First-principles data

SnTiNb2S4Se4 [No. 12] by rMS-RPBEl (remark: doubtful: it includes the strain energy of another functional's geometry) → E_f -0.72 eV per atom
CoRuAg3Cu3 [P2/m] by r2SCAN → net magnetic moment μ 0.37 Bohr magnetons per atom
PtRh2ScB [No. 123], neutral Rh antisite on the Pt site (Rh(Pt)), 30-atom cell by r2SCAN → density of states N(E) averaged over approximately EF ± 0.4 eV 0.345 states/eV per atom
ScCo2In [P4/mmm], neutral In-on-Sc antisite, 32-atom cell by HSE06 → density of states N(E) averaged over approximately EF ± 0.4 eV 0.248 states/eV per atom
Pb2Ti6O [No. 164] by r2SCAN → density of states N(E) averaged over approximately EF ± 0.4 eV 0.941 states/eV per atom
Cu5Ni [No. 164] by r2SCAN+rVV10 → density of states N(E) averaged over approximately EF ± 0.2 eV 0.403 states/eV per atom, electron spin polarization in an energy window around EF -18.47 %, maximum site-projected spin moment 0.415 Bohr magnetons
Au3Sr7 [No. 186], Ba-for-Sr substitution (Ba(Sr)) (site 1 of 3), 7.14% Ba by rev-vdW-DF2 → density of states N(E) averaged over approximately EF ± 0.4 eV 0.759 states/eV per atom
NiTeO4 [No. 2] by PBEsol (remark: doubtful: it relaxed to a cell whose proportions differ from the given one's by over 8%) → theoretical HOMO-LUMO energy gap ΔEHL 0.130 eV
Al4RhIr2Ti(11-20) surface [No. 166], 8.5 Å film by HSE06 (remark: not the ground state; doubtful: it includes the strain energy of another functional's geometry) → surface formation energy 1.76 J/m^2
ordered Sn0.5Ge6.5C [No. 8], neutral C vacancy (V(C)) (site 1 of 2), 48-atom cell by rev-vdW-DF2 → density of states N(E) averaged over approximately EF ± 0.4 eV 0.167 states/eV per atom
Mo3VGe5Si3 [No. 6], neutral Si vacancy (Vac(Si)) (next to 2 Ge, 2 Mo and 2 V), 24-atom cell, from the pure elements by r2SCAN → defect formation energy 3.26 eV
TiSrBaSe4 [No. 11], Al-for-Ti substitution (Al(Ti)), 1 in 4 by MACE-MPA-0 (machine-learned potential) → energy of substitution 1.05 eV
Pt5Mg2P2 [No. 123] by LDA (remark: doubtful: it includes the strain energy of another functional's geometry) → E_f -0.70 eV per atom
NiBa4O6 [No. 167], neutral Ni self-interstitial (Ni(i)), 44-atom cell by HSE06 → maximum host-atom displacement 1.389 angstrom
ordered Mg0.75Hg0.25S [No. 215], Bi-for-Mg substitution (Bi(Mg)), 1 in 12 by HSE06 → theoretical maximum gap around the Fermi energy 2.258 eV, theoretical HOMO-LUMO energy gap ΔEHL 0.000 eV
Ta2Nb3VC3 [P3m1], Cr substituting for V, 1 in 4 by r2SCAN → energy of substitution 1.18 eV
Ag2PdY3 [No. 164], Cd-for-Pd substitution (Cd(Pd)), 1 in 6 by HISS → density of states N(E) averaged over approximately EF ± 0.4 eV 0.537 states/eV per atom
BaSrMg4 [F-43m], neutral Sr interstitial, 24-atom cell by LAK → density of states N(E) averaged over approximately EF ± 0.4 eV 0.702 states/eV per atom
Ni2LaSbN [No. 63] by PBEsol → density of states N(E) averaged over approximately EF ± 0.4 eV 0.681 states/eV per atom, G_VRH 53.50 GPa, VRH-averaged elastic modulus E 141.6 GPa, isotropic Poisson ratio (VRH) 0.323, longitudinal acoustic velocity (polycrystalline average) 4.993 km s⁻¹, shear sound speed (polycrystalline) 2.554 km s⁻¹
TlCd2AgS4 [No. 121], O-for-S substitution (O(S)), 1 in 16 by SevenNet-l3i5+D3(BJ) (machine-learned potential) → energy of substitution -0.32 eV
Ir4La8Ba [No. 12] by PBEsol → shortest nearest-neighbor distance 2.838 angstrom
trirutile VTa2O6(100) surface, 7.1 Å film by PBEsol (remark: not the ground state) → surface formation energy 1.20 J/m^2
Ni4Pt(110) surface [No. 87], 4.0 Å film by PBEsol → density of states N(E) averaged over approximately EF ± 0.2 eV 2.015 states/eV per atom, electron spin polarization in an energy window around EF -69.32 %, maximum site-projected spin moment 0.838 Bohr magnetons
InAg2Au(100) surface [No. 119], 8.3 Å film by rVV10 (remark: doubtful) → density of states N(E) averaged over approximately EF ± 0.2 eV 0.326 states/eV per atom